DFT results

[r²SCAN] Sr23SiO24 (space group No. 6): modulus of rigidity = 47 GPa, Young modulus = 119 GPa
[r²SCAN] UCN (space group C2/m): maximum on-site magnetic moment = 0.97 μ_B, μ0M = 0.00 T, spin polarization ratio at the Fermi energy (absolute value) = 0.00 %, magnetic energy difference ΔE = E_other − EFM (lowest-energy other order) = -22 meV per magnetic atom
[r²SCAN] In2Cr3O12 (space group No. 230), point defect Ag_i (remark: may include the filling of a band): Ag binding energy (one added atom) = -0.43 eV
[SCAN] ScMnSi (space group No. 189): E_form = -0.65 eV atom⁻¹